We ran r²SCAN+rVV10 on Ca/Si co-substituted wurtzite AlN with cation-site fractions of 16.7% Ca and 16.7% Si ((0001) film, biaxial strain ε = +1%, one Al₃₂Ca₈Si₈N₄₈ quasirandom cell, no domain walls) (remark: not checked against measurements) and found that its piezoelectric coefficient e33 is 1.26 C/m2, its piezoelectric coefficient e31 is -0.49 C/m2, its piezoelectric coefficient e15 is -0.29 C/m2 and its effective thin-film piezoelectric coefficient e31,f is -0.94 C/m2.
When the etch step *RuF3 + *F → RuF4(g) (the Ru is an adatom, and takes F from the terrace) on (0001) surface of ruthenium carrying 8.9 F per nm² on the terrace (in-plane supercell area: 1.01 nm2) is calculated with RPBE//r²SCAN+rVV10 (remark: not checked against measurements; the open-shell product is less sure; the path was followed in a higher electronic state), the product desorption energy is 1.25 eV.
We ran r²SCAN+rVV10 on one Bi atom on free-standing monolayer 1H-MoS2 with Re in place of one Mo (remark: this method missed its lab check) and found that its binding strength at the deepest site, measured from the isolated atom (positive if bound) is 0.34 eV, its penetration transition-state energy vs. free atom is 6.40 eV, its adsorption energy at the most stable site relative to bulk Bi, negative if more stable than the bulk is 2.21 eV, its transition-state energy for passing through the sheet, relative to bulk Bi is 8.94 eV, its energy of the lowest-energy site referenced to the adatom on the pristine sheet is -0.01 eV and its saddle-point energy for permeation through the sheet, relative to an adatom on the pristine sheet is 6.72 eV.
When an ordered monolayer of the thiol C6H6S (R-SH → RS* + ½ H2, R = phenyl) on uncoated TiN(100) substrate (3.74 molecules per square nanometre, with 1 in the computational cell) is calculated with BEEF-vdW on rev-vdW-DF2 geometries (remark: not checked against measurements), the grafting energy per molecule from the vapour onto the ungrafted surface (favourable when negative) is -1.18 eV and the Φ_bare is 3.15 eV.
We ran HISS on Si_Ga with added H near the a-Al₂O₃/a-InGa₃Zn₂O₈ interface (distance from interface 1 into the amorphous InGa₃Zn₂O₈: 2.0 Å) (remark: one site in one model; includes a wider rearrangement of the stack; not checked against measurements) and found that its binding energy of H relative to a free H atom (positive if bound), Fermi level at the CBM of amorphous InGa₃Zn₂O₈ is 2.54 eV.
When an unsupported w-AlN(0001) film (P6_3mc, 3 cation layers) (2×2 supercell, 3 F⁻ adsorbed on the positive surface and as many H⁺ on the negative surface per 33 Å² cell) is calculated with HSE06 on r²SCAN+rVV10 geometries (remark: not checked against measurements; sensitive to the arrangement of H; the k-mesh can miss a band edge), the electron affinity of the P+ face measured from the bulk E_C is 4.23 eV and the electron affinity from the bulk CBM at the negative polar surface is -0.59 eV.
We ran r²SCAN-D4//ωB97X-D3(BJ) on the reaction MgClBr(g) → MgBr(g) + Cl(g) (remark: not checked against measurements) and found that its dissociation energy at 0 K is 4.66 eV.
When N on O's site in θ-Al2O3 [C2/m] (charge +2, spin 1/2, on the O site with 3 Al at a mean 1.83 Å, about C1 symmetry, nucleus: O with 3 Al at 1.76 to 1.87 Å, 2.56 Å from the atom with the most spin) is calculated with PBEsol on HSE06 geometries, the ¹⁷O hyperfine coupling (A_xx + A_yy + A_zz)/3 is -5.75 MHz, the A_dip(¹⁷O) (A∥ = A_iso + 2A_dip) is -5.44 MHz, the ¹⁷O quadrupole coupling constant is 2.76 MHz and the ∫(ρ↑ − ρ↓) dV over the atom's Voronoi cell is 0.032 electrons.
When CH₃CH₂OH* → CH₃CHOH* + H* on Rh(111) is calculated with optB88-vdW//rev-vdW-DF2 (remark: not checked against measurements), the ΔE_r (each adsorbed species calculated separately) is -0.05 eV.
We ran r²SCAN+rVV10 on the reaction Mg (adatom) + Ga (top layer) → Mg (top layer) + Ga (adatom) (incorporation of an adatom) on clean GaN(101̄0) surface (1.32 nm² simulation cell) and found that its Bader charge of the Mg atom (as an adatom) is 1.16 e and its Bader charge of the Mg atom (in the top layer) is 1.70 e.
We ran r²SCAN on a Ga atom (bonded to 4 O at 1.76 to 1.87 Å) in amorphous oxide of Ga and Zn in the atomic ratio 2:1 (defect-free, melt-quenched sample 1) (remark: such values missed their lab check; a learned potential made the glass; the sign means little, as η is near 1) and found that its quadrupole interaction constant C_Q of the ⁷¹Ga nucleus is -19.5 MHz and its η_Q is 0.91.
We ran HSE06 on r²SCAN+rVV10 geometries on zinc blende GaN with Sc on 50% of the cation sites (stress-free, one quasi-random Ga24Sc24N48 cell) (remark: this method missed its lab check) and found that its calculated bandgap energy (counting any defect levels) is 3.92 eV.
When gaseous Zr(C5H5)2Cl2 (from the crystal with space group P-1, 4 formula units per primitive cell) is calculated with rev-vdW-DF2, the total dipole moment μ_tot is 4.42 D, the lowest harmonic frequency is 19 cm-1, the mean Zr–Cl bond distance is 2.424 Å and the mean Zr–C bond distance is 2.532 Å.
We ran HSE06-D3(BJ)//r²SCAN+rVV10 on the reaction O-Zr(NMe2)3* → O-Zr(NMe2)(NMeCH2)* + HNMe2 (hydrogen transfer between ligands; following O-H* + Zr(NMe2)4 → O-Zr(NMe2)3* + HNMe2; the grafted Zr is bonded to two O of the surface) on hydroxylated monoclinic ZrO₂(1̄11) surface with a bridging OH density of 4.5 nm⁻² (1.33 nm² simulation cell) (remark: not checked against measurements) and found that its activation energy barrier (E_a) is 1.59 eV, its reverse activation barrier measured from the adsorbed final state is 0.65 eV and its max(E_j − E_i) over all states i and later states j of the reaction path, including the desorbed state is 2.15 eV.
When an O vacancy with extra NH, near the a-SiO₂/a-InGaZnO₄ interface (distance from interface 2 into the amorphous InGaZnO₄: 1.2 Å) is calculated with HISS (remark: one site in one model; not checked against measurements), the binding energy (positive if bound) relative to a free NH radical, charge +1 before and after is 3.23 eV, the binding energy (positive if bound) relative to a free NH radical, charge 0 before and after is 4.62 eV and the binding energy relative to an isolated NH radical (positive if bound) with the Fermi level at the conduction band minimum of amorphous InGaZnO₄ is 4.62 eV.
We ran ωB97M-V/SMD//B3LYP-D4 on the first transition state in the aqueous cleavage of the Si-O bond of Si(OH)3-OGa(OH)2(H2O) (a cluster model of a silicate of Ga) by HF2⁻ (3 further explicit waters, etchant at 1 mol/L, associative path; at this point: Si-F forms) and found that its Wiberg bond index (WBI) for the Si-O bond to the departing group is 0.77, its partial charge on the central Si from IAO population analysis is 1.89 e, its charge of the departing O atom in the intrinsic atomic orbital basis is -1.02 e and its forming-bond Si–F Wiberg index is 0.24.